| compound | space group | system | measured | theory | surface energy [J m-2] |
|---|---|---|---|---|---|
| monoclinic ordered Hf₀.₅Zr₀.₅O₂ | P2₁/m | (010) slab, 5.4 Å slab | - | SevenNet-0 (machine-learned potential) | 1.47 |
| orthorhombic TiMoCo | Ima2 | (010) slab, 11.7 Å slab | - | MACE-MPA-0 (machine-learned potential) | 2.56 |
| monoclinic HfO₂ | - | (001) slab, 10.3 Å slab | - | MACE-MPA-0 (machine-learned potential) | 1.19 |
| 4H hexagonal Ag | - | (10-10) slab, 10.2 Å slab | Ag (Fm-3m): mean surface energy 1.14 J/m² (crystal-vapor) | CHGNet 0.3.0 (machine-learned potential) | 0.52 |